Calculated properties

According to rSCAN, a neutral H interstitial defect in In2GaN3 (P3m1) (vs. pure elements, 36 atoms/cell) (remark: doubtful: it includes the strain energy of another functional's geometry) has a ΔEf of 0.96 eV. According to WC, Nb4W8TaMo (Amm2) has a DOS near EF (about ±0.4 eV) of 0.515 states/eV per atom. According to HSE06@PBE, ordered GaTe0.75S0.25 (P3m1) has a calculated widest DOS gap near the Fermi level EF of 0.684 eV and a calculated energy separation between the highest filled and lowest empty states of 0.684 eV. At the DFT-PBE level, RhCo (11-20) (R-3m) (4.0 Å thick film) shows a total magnetic moment per atom of 1.39 μB per atom. According to DFT-PBE, ordered Ge0.75Sn0.25 (P-3m1) has a calculated energy separation between the highest filled and lowest empty states of 0.000 eV. At the DFT-r2SCAN level, a P-on-Si substitution (next to 4 Sn) in ordered Sn0.5Ge0.25Si0.25 (P3m1) (1 in every 8 substituted) shows an a-axis lattice constant of 4.285 Å, a unit-cell parameter c of 14.12 Å, an average distance from the dopant site to its 4 nearest neighbors of 2.639 Å and a relative change in volume per atom of 0.261 %. At the DFT-PBE level, VRuN (100) (I-4m2) (6.1 Å thick film) shows an average nearest-neighbor distance of 2.024 Å, a slab thickness between the outermost nuclei of 4.325 Å and a minimum atomic pair distance r_min of 1.892 Å. At the PET-OMat-S (machine-learned potential) level, TaPtSi2 (100) (Pmn21) (5.2 Å thick film) shows a surface energy γ of 1.62 J m-2.